Simulation summary

Compound, Case, Method, Mean length of the In atom's bonds to the host (in the sixth atomic layer) [Å], Mean length of the In atom's bonds to the host (in the ninth atomic layer) [Å], "Mean length of the In atom's bonds to the host (in the top atomic layer, without that site's H) [Å]"
(2×1) phase of H-capped Si(001), "neutral In atom on Si's site, simulation cell of area 2.36 nm²", r²SCAN+rVV10, 2.54, 2.53, 2.55